DFT results

According to GGA-PBEsol, Re on Ru's site at the prismatic ⟨a⟩ edge dislocation in Ru in P63/mmc (Burgers vector 1/3⟨11-20⟩, line along [0001], glide plane (1-100), one defect per 8.5 Å of line) has a distance from Re to its nearest atom (in the bulk) of 2.63 Å and a Löwdin charge of Re (in the bulk) of 0.23 e.